First-principles data

1. Al₃Ir₄Ti (I4/mmm, #139): DFT (r2SCAN) average DOS within approximately ±0.2 eV of the Fermi level 0.294 states/eV per atom, Voigt–Reuss–Hill shear modulus 119.9 GPa, modulus of elasticity (Hill average) 310.0 GPa, single-crystal elastic constant C11 392.5 GPa, single-crystal elastic constant C12 172.4 GPa, single-crystal elastic constant C13 196.2 GPa
2. InAlLi₂SeS₃ (P1, #1): r2SCAN+D4 (remark: doubtful) hole effective mass (harmonic mean over directions) 0.774 m_0
3. SnGeSeTe (R3m, #160): HISS calculated bandgap 0.77 eV
4. InSn2Sb (R3m): DFT (PBEsol) basal-plane resistivity scaling figure of merit (ρ0λ) 12.33 10⁻¹⁶ Ω m², ρ × λ parallel to the c axis 8.166 10⁻¹⁶ Ω m²
5. SnSb4Se7 (P-3m1): rVV10 enthalpy of formation -0.29 eV/atom
6. IrMo₂ (I4/mmm, #139): DFT (PBEsol) basal-plane resistivity scaling figure of merit (ρ0λ) 8.115 10⁻¹⁶ Ω m², ρ × λ parallel to the c axis 10.60 10⁻¹⁶ Ω m²
7. CaFeO3 (Pm-3m), on the lattice of BaFeO3: r2SCAN+rVV10 net magnetic moment μ 0.80 μB per atom
8. AlTlCu₂Se₄ (I-4, #82): DFT (PBEsol) Voigt–Reuss–Hill shear modulus 23.08 GPa, modulus of elasticity (Hill average) 61.77 GPa, single-crystal elastic constant C11 82.79 GPa, single-crystal elastic constant C12 54.35 GPa, single-crystal elastic constant C13 54.14 GPa, single-crystal elastic constant C33 81.40 GPa
9. Cd₂MgBe₃Se₆ (C2, #5): PET-MAD-S 1.6 (machine-learned potential) bulk modulus B 60 GPa
10. GePb2Si2C4Sn (P1), +0.5% uniaxial strain along [001]: DD-PBE0 calculated minimum direct energy gap 0.939 eV
11. W₅Ta (Cmmm, #65): DFT (r2SCAN) lattice constant a 4.508 Å, b-axis lattice constant 9.564 Å, c lattice constant 4.503 Å, D_calc 18.82 g/cm3, average distance from each atom to its closest neighbor 2.749 Å
12. SnBe₂SiAs₄ (I-4, #82): DFT (LDA) average volume per atom 19.8 Å³ per atom
13. CaIn₂O₄ (calcium indate) (Cmcm, #63), (100) plane strained biaxially by +1%: hybrid DFT (HSE06) calculated bandgap 3.13 eV [experimental value: unstrained CaIn2O4 (Pnma): band gap 3.2 eV (powder, approximate, RuO2-loaded photocatalyst)]
14. RuRb₄O₄ (C2/m, #12): hybrid DFT (HSE06) lowest optical phonon frequency at Γ (imaginary shown as negative) 71.37 cm^-1
15. RhOsFeGe (F-43m, #216): HISS net magnetic moment μ 1.25 μB per atom
16. Sb₂O₂S (P2₁/m, #11): rVV10 effective mass of electrons 0.51 m_0
17. Ga₂Hf₅C₃ (R-3m, #166), pressure: 8 GPa: DFT (r2SCAN) calculated bandgap 0.00 eV
18. RuCoCaGe₂ (I-4m2, #119): hybrid DFT (HSE06) average DOS within approximately ±0.2 eV of the Fermi level 0.371 states/eV per atom, Voigt–Reuss–Hill shear modulus 65.86 GPa, modulus of elasticity (Hill average) 164.2 GPa, single-crystal elastic constant C11 224.7 GPa, single-crystal elastic constant C12 52.80 GPa, single-crystal elastic constant C13 66.38 GPa
19. SrSbS₂Cl (C2/m, #12): PET-MAD-S 1.6 (machine-learned potential) (remark: without LO-TO splitting) top zone-centre optical mode 326 cm^-1
20. Al₃BSb₃As (Amm2, #38): DFT (r2SCAN) D_calc 4.435 g/cm3, average distance from each atom to its closest neighbor 2.393 Å, lattice constant a 4.098 Å, b-axis lattice constant 8.275 Å, c lattice constant 11.75 Å, nearest-neighbor distance averaged over Sb atoms 2.355 Å
21. CsRbBr2F2 (I4mm): hybrid DFT (HSE06) bulk modulus B 17 GPa
22. Sc2HfN (Immm): r2SCAN+D3(BJ) enthalpy of formation -1.05 eV/atom
23. TaMoSe₄ (P-6m2, #187), lattice fixed to that of MoVSe₄: r2SCAN+D3(BJ) calculated bandgap 0.00 eV
24. In3GaP3As (Cm), on the lattice of In3GaP3Sb: DFT (PBEsol) (remark: without LO-TO splitting) top zone-centre optical mode 319 cm^-1
25. PbBePAs (I2₁2₁2₁, #24): PET-OMAD-S (machine-learned potential) bulk modulus B 63 GPa
26. Ru₂CaSrGe₂ (P4mm, #99): TPSS average DOS within approximately ±0.4 eV of the Fermi level 0.449 states/eV per atom
27. AgRbSe (P6₃/mmc, #194): DFT (PBEsol) lowest optical phonon frequency at Γ (imaginary shown as negative) 40.10 cm^-1
28. LaBaTe₂ (R-3m, #166), (0001) plane strained biaxially by +2%: HSEsol+SOC calculated bandgap 0.00 eV
29. Ti2W3C5 (Amm2): DFT (r2SCAN) D_calc 11.14 g/cm3, average distance from each atom to its closest neighbor 2.181 Å, lattice constant a 2.795 Å, b-axis lattice constant 14.75 Å, c lattice constant 5.117 Å, average of the 6 shortest interatomic distances from the Ti site 2.236 Å
30. CdBr2 (R-3m): LDA (VWN) calculated bandgap 2.55 eV
31. CaZn2Al2 (P4/nmm): DFT (PBEsol) bulk modulus B 65 GPa
32. WHf₂N₃ (I4/mmm, #139): DFT (r2SCAN) enthalpy of formation -1.22 eV/atom